Simulation summary

Zr2HfO6 (Immm) (external pressure of 12 GPa) was studied in PBEsol, where its effective mass of electrons equals 0.75 mₑ.

CoNi (Fd-3m) was studied in MACE-MPA-0 (machine-learned potential), where its ΔE vs. R-3m order equals -1.207 meV per atom.

NbTa2PAs2 (Pm) was studied in SevenNet-l3i5 (machine-learned potential), where its Hill-averaged shear modulus GH equals 33.99 GPa, its isotropic Young's modulus in the Voigt–Reuss–Hill (VRH) scheme equals 94.17 GPa, its ν (Hill average) equals 0.385, its vL (polycrystal) equals 4.352 km/s, its transverse wave speed cT in a polycrystalline solid equals 1.881 km/s and its Debye temperature from elastic wave velocities equals 240.0 K.

Within PBE, a 2D sheet of MoW2S6 (in-plane uniaxial ε = +0.8%, ⊥ shortest lattice translation) is found to have a VBM depth below vacuum of 5.63 eV.